Hf₂NbMo₃N₆ (P6̄2m, #189); optB88-vdW (remark: doubtful: it includes the strain energy of another functional's geometry); energy of mixing from NbMoN2 and HfMoN2 in the P-6m2 structure: -23.39 meV/atom